Calculated properties

Formula; Symmetry; System; Method; Remark; Result
CdTe; F-43m, No. 216; in tension along [210], other stresses relaxed; r2SCAN; -; "strain energy (at 1% tensile strain) 0.3 meV/atom; strain energy (at 2.5% tensile strain) 2.2 meV/atom; strain energy (at 5% tensile strain) 8.8 meV/atom; strain energy (at 7.5% tensile strain) 19.7 meV/atom; strain energy (at 10% tensile strain) 34.5 meV/atom; strain energy (at 12.5% tensile strain) 52.8 meV/atom"
NbN; Fm-3m, No. 225; in shear on (001) along [100], other stresses relaxed; r2SCAN; in r2SCAN the structure is unstable, or nearly so, even before it's strained; "strain energy (at 1.4% shear strain) 0.4 meV/atom; strain energy (at 3.5% shear strain) 2.9 meV/atom; strain energy (at 7% shear strain) 12.4 meV/atom; strain energy (at 8.8% shear strain) 19.1 meV/atom; strain energy (at 10.5% shear strain) 26.7 meV/atom; strain energy (at 11% shear strain) 28.8 meV/atom"